{"formula": "Ir_2 on fully CH3-terminated Si(111) (one CH3 on each top Si atom)", "case": "lowest form found, unreacted with the surface", "xc": "rev-vdW-DF2", "remark": "the same calculation in r2SCAN+rVV10 missed its lab check; may include a change of the surface itself; an atom lies within the surface; includes the cost of raising sunken adatoms to the surface; rests on an intact structure that is metastable against reacting with the surface", "−E_form per atom of the adsorbed cluster, relative to isolated adatoms (positive = stable) [eV]": -1.12, "energy to remove one atom from the cluster as an isolated adatom [eV]": -2.23}
{"formula": "Rh_4 cluster on the clean α-Al2O3(0001) surface", "case": "lowest form found, unreacted with the surface", "xc": "HSE06+D3(BJ)//r2SCAN+rVV10", "remark": "the same calculation in r2SCAN+rVV10 missed its lab check; the flat form isn't level", "−E_form per atom of the adsorbed cluster, relative to isolated adatoms (positive = stable) [eV]": 1.06, "average binding energy per atom of the supported cluster, free-atom reference (positive = bound) [eV]": 2.97, "reaction energy for dissociation into adsorbed fragments of 2 and 2 atoms [eV]": 2.05}
{"formula": "W_4 supported on α-cristobalite SiO2(101) with Si-CH3 groups at a coverage of 4.9 nm⁻²", "case": "lowest form found, unreacted with the surface", "xc": "rev-vdW-DF2", "remark": "the same calculation in r2SCAN+rVV10 missed its lab check; rests on an intact structure that is metastable against reacting with the surface", "−E_form per atom of the adsorbed cluster, relative to isolated adatoms (positive = stable) [eV]": 4.09, "energy to remove one atom from the cluster as an isolated adatom [eV]": 5.69}
{"formula": "4-atom Ru cluster on TiN(111) terminated by a complete O layer at the positions of the next N layer", "case": "lowest form found, unreacted with the surface", "xc": "r2SCAN+rVV10", "remark": "this method missed its lab check; an idealized termination", "−E_form per atom of the adsorbed cluster, relative to isolated adatoms (positive = stable) [eV]": 0.72, "energy to remove one atom from the cluster as an isolated adatom [eV]": 1.77, "energy per metal atom referenced to the bulk phase of the metal [eV]": 3.06, "average binding energy per atom of the supported cluster, free-atom reference (positive = bound) [eV]": 3.61}
{"formula": "cluster of 4 Ti atoms on Ru(0001)", "case": "lowest form found, unreacted with the surface", "xc": "RPBE", "remark": "the same calculation in r2SCAN+rVV10 missed its lab check", "−E_form per atom of the adsorbed cluster, relative to isolated adatoms (positive = stable) [eV]": -0.09, "energy to remove one atom from the cluster as an isolated adatom [eV]": -0.27, "energy per metal atom referenced to the bulk phase of the metal [eV]": -0.71, "average binding energy per atom of the supported cluster, free-atom reference (positive = bound) [eV]": 5.52, "reaction energy for dissociation into adsorbed fragments of 2 and 2 atoms [eV]": -0.15}